Computed values

Compound & Space group & Functional & Mean interband ε2 from 800 to 2500 nm \\
\hline
ScMoB2 & Pmc21 & r2SCAN & 11 \\
YNiZn2 & Cmcm & r2SCAN & 35 \\
tetragonal HfPd4Zn2Ga & P4/mmm & r2SCAN & 24 \\
monoclinic Ag3Au7Sn2 & P2/m & r2SCAN & 44 \\
trigonal TiCrGeC & P-3m1 & r2SCAN & 34 \\
Tm5Ge3C & P63/mcm & r2SCAN & 21 \\
rhombohedral Sc8CP3Se4 & R-3m & r2SCAN & 3.1 \\
monoclinic CuAu2ZnAl & P2_1/m & r2SCAN & 48 \\
hexagonal Sc3Ru3Sn2Si & P-62m & r2SCAN & 18 \\
tetragonal YZrAs2 & P4/mmm & r2SCAN & 7.2 \\
TaZn5 & Cmmm & r2SCAN & 21 \\
tetragonal Tb5Tl3 & I4/mcm & r2SCAN & 36 \\
Ta4NiAs & I422 & r2SCAN & 39 \\
hexagonal Mg4AlB10 & P6/mmm & r2SCAN & 6.0 \\
orthorhombic Ta2Ge & Pnma & r2SCAN & 40 \\
tetragonal Ta2MnFeIr2Zn2 & P-4m2 & r2SCAN & 32 \\